Computed values

Σ5 (310)[001] symmetric tilt grain boundary of Cu3Au-type Al3Sc with substitutional Ru on Al sites, 0.95 solutes per nm² of boundary by r²SCAN (remark: not checked against measurements) -> E_seg at the most stable site vs. the same site type in bulk Al3Sc (negative if bound) -1.64 eV